DFT results

* NbNi2Be2 in I4/mmm: r2SCAN volume 10.8 Å³/atom
* RbTaF6 in Fm-3m: r2SCAN volume 26.3 Å³/atom
* Sm2Pt2In in P4/mbm: PBE volume 23.4 Å³/atom
* K2NaOsO6 in Fm-3m: PBE volume 15.1 Å³/atom